Computed values

bond cleavage in isolated NbO(NH2)3⁻ giving NbO(NH2)2 + NH2⁻ by ωB97M-V//ωB97X-D3(BJ) (remark: not checked against measurements) → energy of dissociation at 0 K 3.45 eV
the gas-phase dissociation GaCp⁺ → Ga + Cp⁺ by ωB97M-V//ωB97X-D3(BJ) (remark: not checked against measurements) → energy of dissociation at 0 K 3.77 eV
gas-phase dissociation Cu(acac)(C2H4)⁺ → Cu(C2H4) + acac⁺ (rearranged), acac: acetylacetonato by ωB97M-V//ωB97X-D3(BJ) (remark: not checked against measurements) → energy of dissociation at 0 K 5.28 eV
gas-phase dissociation MoCl5(NHMe)⁻ → MoCl5 + NHMe⁻ by ωB97M-V//ωB97X-D3(BJ) (remark: not checked against measurements; far from the other functionals) → energy of dissociation at 0 K 5.41 eV
gas-phase dissociation SeEtCl⁺ → SeCl + C2H5⁺ by ωB97M-V//ωB97X-D3(BJ) (remark: not checked against measurements) → energy of dissociation at 0 K 1.93 eV
gas-phase dissociation MoCpCl(CO)3⁻ → MoCl(CO)3⁻ + Cp by ωB97M-V//ωB97X-D3(BJ) (remark: not checked against measurements) → energy of dissociation at 0 K 1.71 eV
unimolecular decomposition VOBr2⁻ → Br⁻ + VOBr in vacuum by ωB97M-V//ωB97X-D3(BJ) (remark: not checked against measurements; unsure, as CCSD(T) disagrees) → energy of dissociation at 0 K 3.05 eV
gas-phase dissociation i-C3F7CN⁺ (much stretched) → CF3CFCN + CF3⁺, parent molecule: heptafluoroisobutyronitrile by ωB97M-V//ωB97X-D3(BJ) (remark: not checked against measurements; DFT may falsely share the charge between the ion's pieces) → energy of dissociation at 0 K 0.05 eV
gas-phase dissociation Rh(C5Me5)(CO)⁻ → Rh(C5Me5)⁻ + CO by ωB97M-V//ωB97X-D3(BJ) (remark: not checked against measurements) → energy of dissociation at 0 K 2.58 eV
the gas-phase dissociation PtCl(CO)⁻ → PtCl⁻ + CO by ωB97M-V//ωB97X-D3(BJ) (remark: not checked against measurements; unsure, as CCSD(T) disagrees) → energy of dissociation at 0 K 3.73 eV
unimolecular decomposition PdOF⁻ → O⁻ + PdF in vacuum by ωB97M-V//ωB97X-D3(BJ) (remark: not checked against measurements; unsure, as CCSD(T) disagrees) → energy of dissociation at 0 K 4.02 eV
gas-phase dissociation Rh(C5Me5)(CO)⁻ → Rh(CO) + C5Me5⁻ by ωB97M-V//ωB97X-D3(BJ) (remark: not checked against measurements) → energy of dissociation at 0 K 2.71 eV
gas-phase dissociation WO2(OMe)⁺ → WO2⁺ + OCH3 by ωB97M-V//ωB97X-D3(BJ) (remark: not checked against measurements) → energy of dissociation at 0 K 4.84 eV
dissociation of gaseous Co(SiH3)(CO)⁻ into Co(CO)⁻ and SiH3 by ωB97M-V//ωB97X-D3(BJ) (remark: not checked against measurements; unsure, as CCSD(T) disagrees; spin-contaminated) → energy of dissociation at 0 K 3.57 eV
gas-phase dissociation Si(nPr)Cl⁺ → SiCl⁺ + nPr by ωB97M-V//ωB97X-D3(BJ) (remark: not checked against measurements) → energy of dissociation at 0 K 1.97 eV
gas-phase fragmentation [FeF(CO)]⁺ → [FeF]⁺ + CO by ωB97M-V//ωB97X-D3(BJ) (remark: not checked against measurements) → energy of dissociation at 0 K 1.48 eV
splitting of W(CO)4(N2)⁺ in vacuum into neutral W(CO)3(N2) and the CO cation by ωB97M-V//ωB97X-D3(BJ) (remark: not checked against measurements; far from the other functionals) → energy of dissociation at 0 K 8.32 eV
CrO2F⁻ formation by gas-phase elimination of atomic F from CrO2F2⁻ by ωB97M-V//ωB97X-D3(BJ) (remark: not checked against measurements; unsure, as CCSD(T) disagrees; the double hybrid and the other functionals disagree) → energy of dissociation at 0 K 4.62 eV
gas-phase dissociation Ta(NEt)H3⁻ → Ta(NEt)H2⁻ + H by ωB97M-V//ωB97X-D3(BJ) (remark: not checked against measurements; a ground state's spin is unsure) → energy of dissociation at 0 K 3.36 eV
gas-phase dissociation SiF4(thf)⁺ (in loosely held pieces) → SiF3(thf) + F⁺, thf: tetrahydrofuran by ωB97M-V//ωB97X-D3(BJ) (remark: not checked against measurements) → energy of dissociation at 0 K 14.99 eV
gas-phase dissociation AsHMe2⁺ → AsMe2⁺ + H by ωB97M-V//ωB97X-D3(BJ) (remark: not checked against measurements) → energy of dissociation at 0 K 2.41 eV
gas-phase dissociation TaMe3⁻ → TaMe2⁻ + CH3 by ωB97M-V//ωB97X-D3(BJ) (remark: not checked against measurements; a ground state's spin is unsure) → energy of dissociation at 0 K 2.88 eV
unimolecular decomposition TaHCl3⁻ → H⁻ + TaCl3 in vacuum by ωB97M-V//ωB97X-D3(BJ) (remark: not checked against measurements; a ground state's spin is unsure; spin-contaminated) → energy of dissociation at 0 K 3.74 eV
gas-phase bond cleavage of the RuO cation yielding Ru + O⁺ by ωB97M-V//ωB97X-D3(BJ) (remark: not checked against measurements; a ground state's spin is unsure; an atom's spin-orbit lowering may be too small) → energy of dissociation at 0 K 10.11 eV